First-principles data

Formula	Space group	Case	Theory	Result
LiLaGe2	#62	mobile electrons	HSE06 + spin-orbit coupling	highest power factor over relaxation time (600 K) 0.26 ×10¹⁰ W/(m K² s); highest power factor over relaxation time (900 K) 1.7 ×10¹⁰ W/(m K² s)
SrMg12	I4/mmm	-	DFT-r2SCAN	plasma energy (a) 4.0 eV; plasma energy (c) 5.2 eV
CaSn4Te5	#71	evaluated at temperature T = 300 K	r²SCAN+rVV10	lattice thermal conductivity (a) 1.1 W/(m K); lattice thermal conductivity (b) 1.8 W/(m K); lattice thermal conductivity (c) 0.88 W/(m K)
Sr2FeO3Br	#129	-	r²SCAN+U+rVV10 and HSE06	electronic permittivity 3.98; ionic permittivity 9.63; refractive index 2.00; birefringence 0.072; reflectance below the gap 0.110; electronic polarisability 13.9 Å³ per formula unit